First-principles data

amorphous In-Zn-O with In:Zn = 1:2, O atom (neighbours Zn at 1.89 Å (which has 4 O), In at 2.06 Å (6 O), In at 2.09 Å (6 O)), quenched structure 5, no defects, broadening of 1 eV, energy axis shifted so the ZnO peak matches experiment by LAK with a full core hole on r2SCAN geometries (remark: not checked against measurements; a learned potential made the glass) → peak cross-section of the O K-edge absorption (1st of 3 peaks) 0.76 Mb, peak cross-section of the O K-edge absorption (2nd of 3 peaks) 0.85 Mb, peak cross-section of the O K-edge absorption (3rd of 3 peaks) 0.39 Mb
amorphous In-Ga-O with In:Ga = 1:2, O atom (neighbours Ga at 1.82 Å (which has 4 O), In at 2.21 Å (7 O), In at 2.22 Å (5 O); 2.97 Å from the defect) at an O vacancy (charge 0; the missing O was bonded to 1 In and 2 Ga; nearest metals In at 1.7 Å, Ga at 1.8 Å, Ga at 2.8 Å, Ga at 3.1 Å and In at 3.3 Å), broadened by 1 eV, energy scale aligned to the experimental peak of ZnO by LAK with a full core hole on r2SCAN geometries (remark: not checked against measurements; a learned potential made the glass; includes a lasting rearrangement of the glass) → peak cross-section of the O K-edge absorption (1st of 6 peaks) 1.00 Mb, peak cross-section of the O K-edge absorption (2nd of 6 peaks) 0.78 Mb, peak cross-section of the O K-edge absorption (3rd of 6 peaks) 0.64 Mb, peak cross-section of the O K-edge absorption (4th of 6 peaks) 0.72 Mb, peak cross-section of the O K-edge absorption (5th of 6 peaks) 0.36 Mb, peak cross-section of the O K-edge absorption (6th of 6 peaks) 0.38 Mb
amorphous Ga-Zn-O with Ga:Zn = 1:2, O atom (neighbours Ga at 1.83 Å (which has 4 O), Zn at 1.91 Å (4 O), Zn at 1.91 Å (4 O)), 1 eV broadening applied, energies calibrated with the experimental ZnO peak, for defect-free quenched realization 7 after reorganising to a lower-energy structure by r2SCAN with half a core hole (remark: not checked against measurements; a learned potential made the glass) → peak cross-section of the O K-edge absorption (1st of 3 peaks) 1.10 Mb, peak cross-section of the O K-edge absorption (2nd of 3 peaks) 0.93 Mb, peak cross-section of the O K-edge absorption (3rd of 3 peaks) 0.48 Mb
amorphous In-Ga-O with In:Ga = 3:1, O atom (neighbours In at 2.11 Å (which has 6 O), In at 2.12 Å (6 O), In at 2.14 Å (6 O), In at 2.34 Å (6 O)), quenched structure 3, no defects, broadening of 1 eV, energy axis shifted so the ZnO peak matches experiment by r2SCAN with half a core hole (remark: not checked against measurements; a learned potential made the glass) → peak cross-section of the O K-edge absorption (1st of 3 peaks) 1.03 Mb, peak cross-section of the O K-edge absorption (2nd of 3 peaks) 0.81 Mb, peak cross-section of the O K-edge absorption (3rd of 3 peaks) 1.13 Mb